Crystal	Case	Theory	Remark	Thermodynamic energy threshold E_thr at 0 K [eV]
the gas-phase dissociative electron attachment e⁻ + Me2CO → CH3C(O)CH2⁻ + H	parent molecule: acetone	ωB97M-V//ωB97X-D3(BJ)	not checked against measurements	2.40
F⁻ production by DEA to gas-phase GaFCl2 with GaCl2 as the neutral fragment	-	PBE0-D3(BJ)//ωB97X-D3(BJ)	not checked against measurements	1.77
Cl⁺ fragment ion production via e⁻ + IrClBr2 → IrBr2 + Cl⁺ + 2e⁻ in the gas phase	-	PBE0-D3(BJ)//ωB97X-D3(BJ)	not checked against measurements	15.61
the gas-phase dissociative ionization e⁻ + VO2F → VO2 + F⁺ + 2 e⁻	-	r2SCAN-D4//ωB97X-D3(BJ)	not checked against measurements	23.39
F⁺ fragment ion production via e⁻ + TaFCl3 → TaCl3 + F⁺ + 2e⁻ in the gas phase	-	CCSD(T)//ωB97X-D3(BJ)	not checked against measurements; a ground state's spin is unsure	23.12
gas-phase dissociative ionization e⁻ + Mo(NCMe)2 → Mo(NCMe) + MeCN⁺ + 2 e⁻	NCMe: acetonitrile	CCSD(T)//ωB97X-D3(BJ)	not checked against measurements	12.59
gas-phase dissociative electron attachment e⁻ + SbEtCl2 → SbCl2⁻ + C2H5	-	PBE0-D3(BJ)//ωB97X-D3(BJ)	not checked against measurements; a ground state's spin is unsure	0.54
Br⁺ fragment ion production via e⁻ + RhBr2 → RhBr + Br⁺ + 2e⁻ in the gas phase	-	ωB97M-V//ωB97X-D3(BJ)	not checked against measurements	14.09
F⁺ fragment ion production via e⁻ + AlF2Cl → AlFCl + F⁺ + 2e⁻ in the gas phase	-	r2SCAN-D4//ωB97X-D3(BJ)	not checked against measurements	24.00
gas-phase dissociative ionization e⁻ + RhCp(CNMe) → Rh(CNMe)⁺ + Cp + 2 e⁻	CNMe: methyl isocyanide	B2GP-PLYP-D3(BJ)//ωB97X-D3(BJ)	not checked against measurements; a ground state's spin is unsure	9.62
the gas-phase dissociative electron attachment e⁻ + LuCl2 → LuCl⁻ + Cl	-	B2GP-PLYP-D3(BJ)//ωB97X-D3(BJ)	not checked against measurements	4.15
In⁺ + NH2⁻ ion-pair channel in electron collisions with gas-phase In(NH2)	-	r2SCAN-D4//ωB97X-D3(BJ)	not checked against measurements	8.31